B6NAs5 (Pmm2), on the lattice of B6NP5 / r2SCAN / average nearest-neighbor distance ⟨dNN⟩ 1.823 angstrom / mean distance d_avg of the 4 nearest atoms from the As site 1.962 angstrom
PdCo2SiO4 (Fmm2), -1.5% biaxial strain in the (001) plane / mBEEF / average volume per atom 11.8 Å3/atom
AgUSi (P63/mmc) / SevenNet-l3i5 (machine-learned potential) (remark: without LO-TO splitting) / ω_max(Γ) 278 cm^-1
In5Y3 (Cmmm) / MACE-MPA-0 (machine-learned potential) / bulk elastic modulus 51 GPa
NaCs2P (P63/mmc) / BLYP+D3(BJ) (remark: without LO-TO splitting) / ω_max(Γ) 189 cm^-1
N2O (Pnma), at 8 GPa / HSE06+D3 / effective mass of electrons 1.64 m0
SnCuNi2 (F-43m) / LAK (remark: doubtful: it includes the strain energy of another functional's geometry) / heat of formation 0.09 eV/atom
ZrCe2O6 (P-3m1) / r2SCAN+rVV10 (remark: doubtful) / hole eff. mass (directional harmonic avg.) 2.348 m0